DFT results

compound; symmetry; system; theory; remark; ΔHf (EF = E_VBM + Eg/2) [eV]
SrTe3O8; P42/m; O vacancy, site 8k at 0.19 0.59 0.19, in the growth that favours it most; r2SCAN with HSE06 band edges; further charges may be stable; 0.84
ordered BaSe0.25S0.75; Cmmm; sulfur self-interstitial (S_i), Δμ at the growth limit of lowest defect ΔHf; r2SCAN+rVV10 with HSE06 band edges; -; 1.33
SnTaO3; C2; N on O's site, site 4c at 0.14 0.03 0.33, in the growth that favours it most; r2SCAN with HSE06 band edges; -; 1.05
SrCuInS3; P21/m; Li on Sr's site, in the growth that favours it most; r2SCAN with HSE06 band edges; further charges may be stable; 0.11
niobium trisulfide; P21/c; substitutional nitrogen impurity at the sulfur site (N_S), Wyckoff 4e, fractional coordinates (0.13, 0.07, 0.92), defect formation energy minimized over allowed chemical potentials; r2SCAN+rVV10 with HSE06 band edges; -; 1.93
wakefieldite (yttrium orthovanadate); -; oxygen self-interstitial (O_i), Δμ at the growth limit of lowest defect ΔHf; r2SCAN with HSE06 band edges; -; 2.48
LiCa2C3H; P4/mbm; substitutional aluminum impurity at the carbon site (Al_C), 4g (0.36, 0.86, 0), in the defect's most favourable growth limit; r2SCAN with HSE06 band edges; -; 3.54
Sr5Ga6O14; P21/c; interstitial Ga, in the growth that favours it most; r2SCAN with HSE06 band edges; further charges may be stable; 1.74